First-principles data

compound	space group	method	result
NbAsO4	P-1	r²SCAN	m*_h (8° off [101]) 1.3 mₑ; m*_h (22° off [101̄]) 2.8 mₑ; hole effective mass at 16° from the normal to the ac plane 7.7 mₑ
HfCd₂In intermetallic	P4/mmm	r²SCAN	σ_abs/V for a small spherical nanoparticle in water at λ = 400–700 nm 13 μm²/μm³; σ_abs/V for a small spherical nanoparticle in water at λ = 700–1350 nm 5.3 μm²/μm³
Ti₂PdPt₉ intermetallic	P4/mmm	r²SCAN	V/N 15 Å³ per atom
thallium silver mercury chloride TlAgHgCl₅	C2/c	r²SCAN+rVV10	partial DOS of Tl 6s states at E_F per eV and Tl atom 0.026; partial DOS of Tl 6p states at E_F per eV and Tl atom 0.004; partial DOS of Ag 4d states at E_F per eV and Ag atom 0.24; partial DOS of Hg 5d states at E_F per eV and Hg atom 0.023; partial DOS of Cl 3p states at E_F per eV and Cl atom 0.12